a cluster of 3 Ta atoms on the clean β-Si3N4(0001) surface (most favorable adsorption geometry found, cluster unreacted with the surface) was studied in rev-vdW-DF2 (remark: the same calculation in r2SCAN+rVV10 missed its lab check; the intact adatom is only metastable; rests on an intact structure that is metastable against reacting with the surface; the surface is metastable, as it has a lower form), where its binding energy per atom relative to isolated adatoms (positive = bound) equals -0.64 eV.
A pair made of a boron-for-carbon substitution and an aluminum-for-silicon substitution (B_C–Al_Si) in 4H-SiC (space group P63mc, #186) (4H polytype, charge +1, spin 1/2, on the hexagonal site of Si and the quasi-cubic site of C, about Cs symmetry, nucleus: C with 4 Si at 1.89 to 1.91 Å, 2.85 Å from the atom with the most spin, mean of 2 alike) was studied in HSE06 (remark: this charge is never the stable one; probably depends on the cell's size), where its smallest-magnitude principal component of the carbon-13 HFC tensor equals 1.38 MHz, its ¹³C hyperfine principal value A_2 (intermediate in magnitude) equals 1.84 MHz, its ¹³C hyperfine tensor eigenvalue with the largest absolute value equals 14.4 MHz and its part of the ¹³C hyperfine constant a_iso due to core-electron spin polarization equals -4.86 MHz.
Within HSE06 on r²SCAN geometries, an O atom (bonded to 2 Ga and 1 Zn; 2.20 Å from the defect) at an O vacancy with one H 4.1 Å away (charge -1; as H on metal; the missing O was bonded to 2 Ga and 1 Zn; the metals nearest to the vacant site are Zn at 1.3 Å, Ga at 1.4 Å, Ga at 2.5 Å, Ga at 3.3 Å and Ga at 3.7 Å) in gallium zinc oxide (amorphous, 2 Ga per 1 Zn) (remark: such values missed their lab check; a learned potential made the glass; metals trap two of the electrons; includes a lasting rearrangement of the glass) is found to have a C_Q (e²qQ/h) of ¹⁷O of 4.81 MHz.
Within r2SCAN, an O atom (bonded to 2 Ga and 1 Zn; 2.74 Å from the defect) at an O vacancy holding one H (charge -1; as H on metal; the missing O was bonded to 3 In; nearest metals In at 1.8 Å, In at 2.3 Å, In at 2.5 Å, Zn at 2.9 Å and Ga at 3.0 Å) in amorphous oxide with a metal composition of In:Ga:Zn = 2:3:1 (remark: not checked against measurements; a learned potential made the glass; metals trap two of the electrons, and in HSE06 such forms are almost never as stable as charge +1; without the cell's charged background, about 0.2 eV higher per unit of positive charge; with the core hole its sign may differ) is found to have an initial-state O 1s core-level shift (CLS) from the mean O binding energy in the defect-free film of -0.78 eV and a defect-induced initial-state shift in the O 1s binding energy of the same atom of -0.26 eV.
Within r²SCAN+rVV10, a short-circuited Rh(110)/HfO2(001)/Rh(110) capacitor with a monoclinic (P21/c) film (8 cation planes thick, clamped to the polar phase's lattice, twofold axis a along the polar phase's long axis, fcc Rh strained to fit the film, abrupt single-domain model, at the narrower of its two interfaces) (remark: not checked against measurements) is found to have an interplanar distance from the film's interfacial cation layer to the nearest electrode plane of 2.60 Å, a vertical buckling in the electrode's terminating layer at the interface of 0.23 Å, a QTAIM charge per unit area on the closer half of the electrode of 0.05 e/nm², an average atoms-in-molecules (AIM) charge q(O) of the film's outermost oxygen of -1.20 e and a maximum protrusion of film oxygen beyond the film's outermost cations of 1.16 Å.
A pair made of a germanium-for-aluminum substitution and a carbon-for-nitrogen substitution (Ge_Al–C_N) in aluminum nitride (AlN) (charge +1, spin 1/2, about Cs symmetry, nucleus: Al with 3 N at 1.87 to 1.91 Å and 1 C at 1.97 Å, 1.97 Å from the atom with the most spin, mean of 2 alike) was studied in r²SCAN on HSE06 geometries, where its ²⁷Al C_Q equals 3.81 MHz and its atomic spin population (Voronoi partitioning) equals 0.010 electrons.
A cobalt-for-rhodium substitution (Co_Rh) in cubic intermetallic RhAl (space group Pm-3m, #221) was studied in RPBE on r²SCAN geometries (remark: not checked against measurements), where its solution energy of Co relative to bulk Co and bulk Rh equals 1.16 eV.
Within binary-encounter-Bethe (BEB) theory on G0W0 levels//ωB97X-D3(BJ), gaseous HfCp2F2 (name: bis(cyclopentadienyl)difluorohafnium) (remark: not checked against measurements) is found to have a maximum total electron ionization cross section σ_max of 29.4 Å² and an electron energy at which the ionization cross section peaks of 79 eV.